NiPdMn2Co4O8 (C2/m); GGA-PBE; ⟨dNN⟩ (Mn site, 2-fold coordination) 1.912 Å